Computed values

Task: estimate the r2SCAN result for Ca3PtZn8 (space group R-3m).
Answer: ΔE_f -0.43 eV atom⁻¹

Task: estimate the r2SCAN result for Cu5Ag3 (space group P4/mmm).
Answer: ΔE_f 0.05 eV atom⁻¹

Q: What does r2SCAN+rVV10 give for Rb3HSe (space group Pm-3m)?
A: The ΔE_f is -0.84 eV atom⁻¹.

Q: What does r2SCAN give for AgTcF6 (space group R-3)?
A: The ΔE_f is -2.08 eV atom⁻¹.

Task: estimate the r2SCAN+rVV10 result for C4H10CaN2O10 (space group C2/c).
Answer: ΔE_f -0.79 eV atom⁻¹

Task: estimate the r2SCAN+rVV10 result for HgNpGeI6 (space group P312).
Answer: ΔE_f -0.66 eV atom⁻¹

Q: What does r2SCAN+U give for Na4ZnCr3O8 (space group R-3m)?
A: The ΔE_f is -2.09 eV atom⁻¹.

Q: What does r2SCAN give for Sc6SiAs2S3 (space group C2/m)?
A: The ΔE_f is -1.74 eV atom⁻¹.

Task: estimate the r2SCAN+U+rVV10 result for V3SeCl7 (space group Cm).
Answer: ΔE_f -1.37 eV atom⁻¹

Q: What does r2SCAN give for CdSnP14 (space group Pnma)?
A: The ΔE_f is -0.08 eV atom⁻¹.

Task: estimate the r2SCAN result for HfAl8 (space group I4/mmm).
Answer: ΔE_f -0.09 eV atom⁻¹

Task: estimate the r2SCAN+rVV10 result for Na4Y3PuSe8 (space group R-3m).
Answer: ΔE_f -1.94 eV atom⁻¹

Task: estimate the r2SCAN+rVV10 result for RbNa2NpCl6 (space group R3).
Answer: ΔE_f -2.29 eV atom⁻¹

Q: What does r2SCAN give for Fr2AgBiF6 (space group Fm-3m)?
A: The ΔE_f is -2.45 eV atom⁻¹.

Q: What does r2SCAN+rVV10 give for AgPd2F11 (space group Ibam)?
A: The ΔE_f is -1.26 eV atom⁻¹.

Task: estimate the r2SCAN result for SrMgRh4 (space group F-43m).
Answer: ΔE_f -0.21 eV atom⁻¹